| Compound | Symmetry | Method | Result |
|---|---|---|---|
| La3Co2TlSn6(151) | Cmmm | r²SCAN+rVV10 | work function φ 3.8 eV |
| TlCa4O5 | I4/m | r²SCAN+rVV10 | lowest plasma energy Ep over electric-field directions 0.41 eV; intermediate principal plasma energy normalized to the largest 0.11; solar absorptance αs (flat surface) 75 %; visible light transmission (VLT) at 10 nm film thickness 89 %; −Re(ε)/Im(ε) at a wavelength of 633 nm 0.00; reflectivity R(λ = 633 nm) 12 % |